YCuSTe [R-3m] was studied in BEEF-vdW, where its formation energy equals -1.16 eV per atom.
Ta2RuV2N5 [P3m1] was studied in PET-OMAD-S (machine-learned potential) (remark: without LO-TO splitting), where its highest zone-center phonon equals 637 cm⁻¹.